Computed values

infinite-layer LaNiO₂, -2% biaxial strain in the (100) plane; DFT (r2SCAN); magnetization M: 0.23 Bohr magnetons per atom